Fe2Ni5 (space group C2/m), (100) surface, 5.0 Å film
functional: GGA-PBEsol
nearest-neighbor distance averaged over all atoms: 2.382 angstrom
vertical distance between the film's topmost and bottommost nuclei: 4.050 angstrom
closest atom–atom distance: 2.369 angstrom

GeBi2Sb2Te7 (space group P-3m1), neutral Sb vacancy, 36-atom cell
functional: r²SCAN+rVV10
mean outward NN displacement Δr around the defect: 0.035 angstrom
maximum atomic displacement in the host lattice: 0.217 angstrom